Computed values

## Nb2MnFe3 (space group P63/mmc)
PBEsol results
remark: the magnetic order is undecided
maximum local magnetic moment: 0.82 Bohr magnetons
magnetic polarization J: 0.15 T
absolute spin polarisation at the Fermi level: 29 %

## K2MnO4 (space group Pnma)
r2SCAN+U results
remark: the magnetic order is undecided
maximum local magnetic moment: 0.81 Bohr magnetons
magnetic polarization J: 0.10 T
energy advantage of parallel spin alignment over the best alternative arrangement: 0.0 meV per magnetic atom

## Pt7CrN16 (space group R-3)
r²SCAN results
maximum local magnetic moment: 2.46 Bohr magnetons
magnetic polarization J: 0.15 T
absolute spin polarisation at the Fermi level: 13 %
energy advantage of parallel spin alignment over the best alternative arrangement: 9 meV per magnetic atom

## CeAuSb (space group P6_3/mmc)
r²SCAN results
remark: the magnetic order is undecided
maximum local magnetic moment: 1.10 Bohr magnetons
magnetic polarization J: 0.00 T
absolute spin polarisation at the Fermi level: 0.00 %